First-principles data

GaAgPd5 (P4/mmm, #123) by r2SCAN meta-GGA → electrons per atom (filled shells, Pd 4d) 9.4, band centre from the Fermi level (filled shells, Pd 4d) -2.28 eV, electrons per atom (filled shells, Ag 4d) 9.8, band centre from the Fermi level (filled shells, Ag 4d) -4.27 eV, electrons per atom (filled shells, Ga 4s) 1.2, band centre from the Fermi level (filled shells, Ga 4s) -6.96 eV
AgSbF6 (Ia-3, #206) by r2SCAN meta-GGA → electrons per atom (filled shells, F 2p) 5.6, band centre from the valence band top (filled shells, F 2p) -4.06 eV
La3NiAl3Ge2 (P-62m) by r2SCAN meta-GGA → electrons per atom (filled shells, La 5d) 2.3, band centre from the Fermi level (filled shells, La 5d) -2.34 eV, electrons per atom (filled shells, La 4f) 0.2, band centre from the Fermi level (filled shells, La 4f) -1.68 eV, electrons per atom (filled shells, Ni 3d) 8.8, band centre from the Fermi level (filled shells, Ni 3d) -2.08 eV
Hg2CeCsBr8 (P-1, #2) by r2SCAN+rVV10 → electrons per atom (filled shells, Cs 5p) 6.0, band centre from the valence band top (filled shells, Cs 5p) -8.38 eV, electrons per atom (filled shells, Ce 5d) 1.6, electrons per atom (filled shells, Ce 4f) 1.2, band centre from the valence band top (filled shells, Ce 4f) -0.29 eV, electrons per atom (filled shells, Hg 5d) 9.9